First-principles data

hybrid DFT (HSE06) run on tetragonal Ni2B (nickel boride) (I4/mcm), point defect Ta_Ni, 1 in 16 (remark: doubtful: it includes the strain energy of another functional's geometry) finished: substitution energy = -0.48 eV